First-principles data

Calculations on F-exchanged OH,H-co-terminated Ge(100)-(2×1) (one OH and one H per dimer, every OH on the same side of the row) with 2.3 OH per nm² converted to F (1.28 nm² cell) with r2SCAN+rVV10 (remark: this method missed its lab check on level shifts) yield an energy of the highest occupied electronic state in the slab's upper half, with the vacuum level at zero of -5.83 eV and a LUMO level of the upper half of the slab relative to vacuum of -4.44 eV.
With r2SCAN+rVV10, we obtain for GaN(10-10):OH,H (one OH per top Ga, one H per top N) with 1.0 OH nm⁻² → Cl (0.99 nm² cell) an energy of the highest occupied electronic state in the slab's upper half, with the vacuum level at zero of -6.78 eV and a LUMO level of the upper half of the slab relative to vacuum of -3.85 eV.
Calculations on initially adsorbate-free hexagonal La2O3(0001) bearing 11.6 adsorbed HBr per nm² (1.20 nm² cell) with r2SCAN+rVV10 (remark: a rebuilt layer, which a real surface needn't reach) yield an energy of the highest occupied electronic state in the slab's upper half, with the vacuum level at zero of -7.07 eV and a LUMO level of the upper half of the slab relative to vacuum of -3.48 eV.